Simulation summary

1. one Y adatom on unsupported graphene with a four-atom hole (a C and its three first neighbours) whose 6 dangling bonds are each passivated by one H: rev-vdW-DF2 on r2SCAN+rVV10 geometries (remark: the same calculation in r2SCAN+rVV10 missed its lab check) E_sheet + E_free atom − E_sheet+atom at the most stable site 3.59 eV, ETS − E_free atom for penetration through the sheet -3.12 eV, relative energy of the deepest site (zero: adatom on pristine sheet) -1.89 eV, energy relative to an adatom on the pristine sheet at the transition state for passing through -1.43 eV
2. one Cu atom on free-standing monolayer 1H-WSe2 with O in place of one Se of the upper face: rev-vdW-DF2 on r2SCAN+rVV10 geometries (remark: the same calculation in r2SCAN+rVV10 missed its lab check) E_sheet + E_free atom − E_sheet+atom at the most stable site 1.00 eV, ETS − E_free atom for penetration through the sheet 1.64 eV, relative energy of the deepest site (zero: adatom on pristine sheet) -0.01 eV, energy relative to an adatom on the pristine sheet at the transition state for passing through 2.62 eV
3. one Ag atom on substrate-free graphene with a V6 hole (one C6 ring removed) and one F attached to each of its 6 rim atoms: HSE06+rVV10 on r2SCAN+rVV10 geometries (remark: the same calculation in r2SCAN+rVV10 missed its lab check) E_sheet + E_free atom − E_sheet+atom at the most stable site 0.16 eV, ETS − E_free atom for penetration through the sheet 2.28 eV, relative energy of the deepest site (zero: adatom on pristine sheet) 0.01 eV, energy relative to an adatom on the pristine sheet at the transition state for passing through 2.46 eV
4. Mg adatom on a free-standing 1H-TaS2 monolayer with a V_S2 column vacancy (top and bottom S of the same column missing): RPBE on rev-vdW-DF2 geometries (remark: the same calculation in r2SCAN+rVV10 missed its lab check) E_sheet + E_free atom − E_sheet+atom at the most stable site 2.02 eV, ETS − E_free atom for penetration through the sheet 0.12 eV, relative energy of the deepest site (zero: adatom on pristine sheet) 0.03 eV, energy relative to an adatom on the pristine sheet at the transition state for passing through 2.17 eV
5. one In atom on free-standing monolayer h-BN with a four-atom hole (one N and its three neighbours): HSE06+rVV10 on r2SCAN+rVV10 geometries (remark: the same calculation in r2SCAN+rVV10 missed its lab check) E_sheet + E_free atom − E_sheet+atom at the most stable site 6.03 eV, relative energy of the deepest site (zero: adatom on pristine sheet) -5.73 eV
6. single Pt atom on a freestanding h-BN monolayer with a tetravacancy made by removing one nitrogen atom and its three nearest neighbours: rev-vdW-DF2 on r2SCAN+rVV10 geometries (remark: the same calculation in r2SCAN+rVV10 missed its lab check) E_sheet + E_free atom − E_sheet+atom at the most stable site 6.61 eV, relative energy of the deepest site (zero: adatom on pristine sheet) -4.82 eV
7. copper (Fm-3m), Al_Cu–Cl_Cu defect pair, 108-site supercell, pair separation 5.10 Å, ideal site separation 5.05 Å, 1 common host neighbor: r²SCAN (remark: this method missed its lab check on indium's pairs in Cu and Ag) Eb (positive if bound) 0.009 eV
8. one Na atom on substrate-free graphene with a V6 hole (one C6 ring removed) and one H attached to each of its 6 rim atoms: RPBE on r2SCAN+rVV10 geometries (remark: the same calculation in r2SCAN+rVV10 missed its lab check) E_sheet + E_free atom − E_sheet+atom at the most stable site 0.38 eV, ETS − E_free atom for penetration through the sheet 0.53 eV, relative energy of the deepest site (zero: adatom on pristine sheet) 0.06 eV, energy relative to an adatom on the pristine sheet at the transition state for passing through 0.97 eV
9. one Ni atom on free-standing monolayer 1H-WSe2 with one W vacancy: RPBE on r2SCAN+rVV10 geometries (remark: the same calculation in r2SCAN+rVV10 missed its lab check) E_sheet + E_free atom − E_sheet+atom at the most stable site 5.90 eV, relative energy of the deepest site (zero: adatom on pristine sheet) -3.89 eV
10. single Re adatom on a free-standing h-BN monolayer containing a divacancy: r2SCAN+rVV10 (remark: this method missed its lab check; a second code binds it more weakly) E_sheet + E_free atom − E_sheet+atom at the most stable site 8.73 eV, ETS − E_free atom for penetration through the sheet -7.83 eV
11. molybdenum (Im-3m), pair of substitutional titanium atoms on the Mo sublattice, 108-site supercell, 2.79 Å apart, on lattice sites 2.73 Å apart, sharing no host neighbours: PBEsol on rescaled r2SCAN geometries (remark: the same calculation in r2SCAN missed its lab check on indium's pairs in Cu and Ag) Eb (positive if bound) -0.212 eV
12. one Mg atom on free-standing pristine monolayer 1H-MoTe2: r2SCAN+rVV10 (remark: this method missed its lab check) E_sheet + E_free atom − E_sheet+atom at the most stable site 0.35 eV, ETS − E_free atom for penetration through the sheet 1.54 eV, energy relative to bulk Mg at its deepest site 1.46 eV, transition-state energy of through-layer migration, bulk magnesium as reference 3.35 eV
13. W/InSe monolayer with one upper-face Se monovacancy (one W atom, no substrate): RPBE on r2SCAN+rVV10 geometries (remark: the same calculation in r2SCAN+rVV10 missed its lab check) E_sheet + E_free atom − E_sheet+atom at the most stable site 4.91 eV, relative energy of the deepest site (zero: adatom on pristine sheet) -3.98 eV
14. single Zn atom on freestanding pristine monolayer 1H-NbS2: r2SCAN+rVV10 on rev-vdW-DF2 geometries (remark: this method missed its lab check; noisy, as this method makes the sheet falsely magnetic) E_sheet + E_free atom − E_sheet+atom at the most stable site 1.24 eV, ETS − E_free atom for penetration through the sheet 2.06 eV
15. 1H-MoTe2 monolayer, free-standing, with one top-side Te point vacancy and one Al atom: RPBE on r2SCAN+rVV10 geometries (remark: the same calculation in r2SCAN+rVV10 missed its lab check) E_sheet + E_free atom − E_sheet+atom at the most stable site 3.16 eV, ETS − E_free atom for penetration through the sheet -0.11 eV, relative energy of the deepest site (zero: adatom on pristine sheet) -2.23 eV, energy relative to an adatom on the pristine sheet at the transition state for passing through 0.83 eV
16. Ni adatom on free-standing single-layer 1H-MoS2 with a 21.8° tilt boundary of 5- and 7-fold rings containing S-S bonds: RPBE on r2SCAN+rVV10 geometries (remark: the same calculation in r2SCAN+rVV10 missed its lab check) E_sheet + E_free atom − E_sheet+atom at the most stable site 4.64 eV, ETS − E_free atom for penetration through the sheet -3.44 eV, relative energy of the deepest site (zero: adatom on pristine sheet) -1.99 eV, energy relative to an adatom on the pristine sheet at the transition state for passing through -0.79 eV